DFT results

- InGa2As2Sb (010) in No. 8, 10.5 Å thin film: optPBE-vdW ionization energy 4.95 eV
- Mg3BN3 (0001) in No. 176, 4.5 Å thin film: DFT (PBEsol) ionization energy 4.83 eV
- BiNbO4 in C2/c, (010) surface, 11.2 Å film: HISS+SOC ionization energy 8.72 eV
- chalcopyrite MgSnSb2 (110), 9.2 Å thin film: SCAN ionization energy 4.98 eV
- Sr2Sn3O8 (110) in No. 12, 11.1 Å thin film: DFT (PBEsol) ionization energy 5.52 eV
- SbSeO, ultrathin sheet: HSE06 hybrid DFT ionization energy 5.33 eV
- Bi2Ti2O7 (110) in No. 12, 16.7 Å thin film: vdW-DF3-opt2 ionization energy 6.36 eV
- RbO4Br (100) in No. 62, 4.7 Å thin film: r2SCAN meta-GGA ionization energy 7.89 eV
- Be2ZnTe3 (010) in No. 9, 12.2 Å thin film: HISS+SOC ionization energy 5.74 eV
- Cs2Zn2STe2 (110) in No. 12, 12.4 Å thin film: HSE06 hybrid DFT ionization energy 4.21 eV
- hexagonal K3Bi in P63/mmc, (0001) surface, 10.9 Å film: r2SCAN meta-GGA ionization energy 2.40 eV
- Ba2ZnNAs in P21/m, (010) surface, 8.3 Å film: r2SCAN meta-GGA ionization energy 2.93 eV